Computed values

We ran r2SCAN+rVV10 on 1T-HfSe2 and found that its conduction-band effective mass is 0.52 m0. When Ba4N2IBr (R-3m) is calculated with r2SCAN+rVV10, the conduction-band effective mass is 0.57 m0. When SrSmCuSe2S (Cmcm) is calculated with r2SCAN meta-GGA, the conduction-band effective mass is 0.57 m0. We ran r2SCAN meta-GGA on SrPd(SO4)2 (R-3) and found that its conduction-band effective mass is 22.00 m0. We ran r2SCAN+rVV10 on RbKSiSe3 (C2/m) and found that its conduction-band effective mass is 0.82 m0. When CaFe2SnO6 (R3) is calculated with r2SCAN+U, the conduction-band effective mass is 3.40 m0. We ran r2SCAN meta-GGA on Sr3P3O10Cl (Pnma) and found that its conduction-band effective mass is 0.48 m0. When K2Co3ScF12 (C2/m) is calculated with r2SCAN+U, the conduction-band effective mass is 26.00 m0. When RbBiCrCl6 (C2) is calculated with r2SCAN+U+rVV10, the conduction-band effective mass is 5.00 m0. We ran r2SCAN+rVV10 on Ba2ZnAs2 (Cmc2_1) and found that its conduction-band effective mass is 0.58 m0. We ran r2SCAN meta-GGA on HP-Bi2O3 (P31c) and found that its conduction-band effective mass is 0.34 m0. We ran r2SCAN+U on KVHBP2O9 (P-1) and found that its conduction-band effective mass is 7.70 m0. When FrCdCl3 (Pm-3m) is calculated with r2SCAN+rVV10, the conduction-band effective mass is 0.28 m0. When BiSbTe3 (P2_1/m) is calculated with r2SCAN+rVV10, the conduction-band effective mass is 0.18 m0. When CsTlSe (P4/nmm) is calculated with r2SCAN+rVV10, the conduction-band effective mass is 0.50 m0. We ran r2SCAN+rVV10 on YCuSnSe3 (P2_1/m) and found that its conduction-band effective mass is 0.58 m0. We ran r2SCAN+rVV10 on C6H18Cl4N2Pd (P-1) and found that its conduction-band effective mass is 2.30 m0. We ran r2SCAN+rVV10 on α-HfMo2O8 and found that its conduction-band effective mass is 1.10 m0. We ran r2SCAN+U on Ti3GeO7 (P2_1/m) and found that its conduction-band effective mass is 2.10 m0. When Ba2Ti6O13 (C2/m) is calculated with r2SCAN+U, the conduction-band effective mass is 6.10 m0. When Eu3P3N7 (P2/c) is calculated with r2SCAN meta-GGA, the conduction-band effective mass is 1.40 m0. When Na2AgNiBr6 (P1) is calculated with r2SCAN+U+rVV10, the conduction-band effective mass is 1.30 m0. When Mn2(CO3)3 (P-1) is calculated with r2SCAN+U, the conduction-band effective mass is 2.10 m0. When CaHf4N6 (Cmcm) is calculated with r2SCAN meta-GGA, the conduction-band effective mass is 0.69 m0.